DFT results

| crystal | space group | system | method | result |
|---|---|---|---|---|
| PdPo$_{3}$Te$_{2}$ | P$\bar{3}$m1, no. 164 | - | r2SCAN, for the best-conducting or the mean polarisation | lowest plasmon energy for the electric field along the most conductive direction or averaged over directions 5.34 eV |
| AgAsSe | P$\bar{3}$m1, no. 164 | - | r2SCAN+rVV10 | cell volume per atom 25 A^3/atom |
| CaPdSb | Pnma, no. 62 | - | r2SCAN, from the optical spectrum | ω$_{p}$,intra 3.79 eV |
| SrMg2Bi2 | P-3m1 | - | r2SCAN+rVV10, averaged at 300 K | avg. m$_{h}$* 0.44 m₀ |
| Pb$_{2}$GaNbO$_{6}$ | Amm2, no. 38 | NSP calculation | r²SCAN | crystal density 8.68 g/cm^3; E$_{coh}$ 5.25 eV per atom |
| antiperovskite Sc3InB | Pm-3m | - | r²SCAN | magnetic moment per atom 0.0 Bohr magnetons per atom |
| IrZn$_{2}$ | Cmcm, no. 63 | element: Zn | a learned potential, harmonic, on a structure that the potential relaxed and DFT didn't | lowest zone-center optical phonon frequency (MLIP, imaginary shown as negative) 74 1/cm; MLIP highest zone-center phonon frequency without the non-analytical correction 247 1/cm; minimum phonon frequency over cell-doubling q-points with a machine-learned interatomic potential (negative values denote imaginary frequencies) 48 1/cm; most negative phonon frequency (MLIP, 0 if no imaginary modes) 0 1/cm; maximum phonon frequency (machine-learning potential) 247 1/cm; ⟨ω$_{ph}$⟩ (ML potential) 154 1/cm |
| Th$_{2}$AsON | P3m1, no. 156 | - | r2SCAN+rVV10 | crystal density 9.56 g/cm^3; E$_{coh}$ 7.26 eV per atom |